We ran LDA on TaNb4 (I4/m) and found that its DOS near EF (about ±0.2 eV) is 1.499 states/eV per atom.

We ran r²SCAN0 on Ir incorporated on the Rh sublattice in CuRhSiS4 (No. 74) (1 in 4) and found that its calculated largest gap near EF is 2.645 eV and its calculated energy gap between occupied and unoccupied states is 2.645 eV.